DFT results

SnGeSi₂C₂ (#119) (superlattice period 1 + 1) was studied in GGA-PBEsol, where its calculated band gap equals 0.00 eV.
Within GGA-PBEsol, CrVO4-type indium vanadate (remark: doubtful) is found to have a direction-averaged hole mass mh (harmonic mean) of 1.385 mₑ.
Within GGA-PBEsol, Ca₂Mn₂SbAsH₂ (#99) (superlattice period 1 + 1) (remark: not the ground state) is found to have a mean atomic volume of 15.7 Å^3/atom.
NbCo₄Cu (#216) was studied in GGA-PBEsol, where its total magnetic moment per atom equals 0.46 μ_B/atom.
Within DFT-LDA, Os₈AlGa (#83) (superlattice period 1 + 1) (remark: doubtful: it includes the strain energy of another functional's geometry) is found to have a ΔEf of 0.18 eV atom⁻¹.
Within PET-OMat-S (machine-learned potential), SrMg₂Sn₂ (#139) is found to have a mean atomic volume of 28.8 Å^3/atom.
Within r²SCAN, K₄Sn₄As₂SbP (#8) is found to have a ΔEf of -0.46 eV atom⁻¹.
Within GGA-PBEsol, Ti₃Nb₃Si₂ (#25) (superlattice period 1 + 1) is found to have an average DOS within approximately ±0.4 eV of the Fermi level of 0.882 states/eV per atom.